Calculated properties

SnIrI₅ (P2₁); r²SCAN; net magnetic moment 0.00 μB/atom
LaB₃N (I4/mmm); r²SCAN; net magnetic moment 0.00 μB/atom
Mg₃Pd₄P (P4/nmm); r²SCAN; net magnetic moment 0.00 μB/atom
Bi₁₂PdTa₂WO₂₈ (P1); HSE06; net magnetic moment 0.00 μB/atom
beryllium telluride (P4₂/mnm); r2SCAN+rVV10; net magnetic moment 0.00 μB/atom
YAl12 (P63/m); r²SCAN; net magnetic moment 0.00 μB/atom
CaY4AgAlBi (P21/m); r²SCAN; net magnetic moment 0.00 μB/atom
AgAuSc₂O₄ (Pbcm); r2SCAN+rVV10; net magnetic moment 0.00 μB/atom
BaSr₄Zn₂TiN₆ (P4/nmm); r²SCAN; net magnetic moment 0.00 μB/atom
AgCdIn2V3O12 (C2/c); r²SCAN; net magnetic moment 0.00 μB/atom
LuWO4Cl (P4/nmm); r²SCAN; net magnetic moment 0.00 μB/atom
ordered Cs₀.₅Na₀.₅Sn₀.₅Si₂.₅As₃ (P2₁/m); r²SCAN; net magnetic moment 0.00 μB/atom
Mg₂OTe (Pmmn); r²SCAN; net magnetic moment 0.00 μB/atom
Cu2NiGe (Pmmn); r2SCAN+rVV10; net magnetic moment 0.00 μB/atom
wurtzite beryllium sulphide (P6₃mc); r²SCAN; net magnetic moment 0.00 μB/atom
Rb₇Sc₁₅S₁₈ (R-3); r2SCAN+rVV10; net magnetic moment 0.00 μB/atom
ZnV₇O₁₇ (C2/m); r2SCAN+U (remark: the magnetic order is undecided); net magnetic moment 0.12 μB/atom
Ca₃CuAsSe₂ (P6₃/mmc); r2SCAN+rVV10; net magnetic moment 0.00 μB/atom
V4O9 (C2/c); r2SCAN+U; net magnetic moment 0.15 μB/atom
ordered CaHg₁.₅Cd₀.₅O₃ (P6₃/mcm); r²SCAN; net magnetic moment 0.00 μB/atom
FeCo2Ni2 (Cmmm); r²SCAN; net magnetic moment 1.60 μB/atom
CsZn₄Ga₅Te₃Se₃S₆ (P1); r2SCAN+rVV10; net magnetic moment 0.00 μB/atom
calcium molybdate (I4₁/amd); r²SCAN; net magnetic moment 0.00 μB/atom
TlAg₁₆Al₇B₈Se₃₂ (P-4); r2SCANh; net magnetic moment 0.00 μB/atom